Within r2SCAN, monoclinic LiV$_2$O$_4$ [C2/m, no. 12] is found to have an energy of formation of -2.58 eV per atom.